Simulation summary

At the ωB97M-V//ωB97X-D3(BJ) level, HfH3F + H2 → HfH4 + HF (gas-phase protonolysis) (remark: this method missed its lab check on transition metals' reaction enthalpies) shows a molar reaction enthalpy ΔrH at T = 298 K of 241.7 kJ mol⁻¹, a Gibbs free energy of reaction at 100 °C and 1 bar of 238.5 kJ mol⁻¹, a Gibbs free energy of reaction at 200 °C and 1 bar of 237.9 kJ mol⁻¹, a Gibbs free energy of reaction at 300 °C and 1 bar of 237.3 kJ mol⁻¹ and a Gibbs free energy of reaction at 400 °C and 1 bar of 236.9 kJ mol⁻¹. At the PW6B95-D3(BJ)//ωB97X-D3(BJ) level, the oxidative addition reaction [Ru(tmm)(CO)2] + N2H4 → [Ru(NH2)2(tmm)(CO)2] in the gas phase (tmm: trimethylenemethane) (remark: the same calculation in ωB97M-V missed its lab check on transition metals' reaction enthalpies; a species has a lower, rearranged form; the path may end in a higher isomer of the product) shows a molar reaction enthalpy ΔrH at T = 298 K of 48.4 kJ mol⁻¹.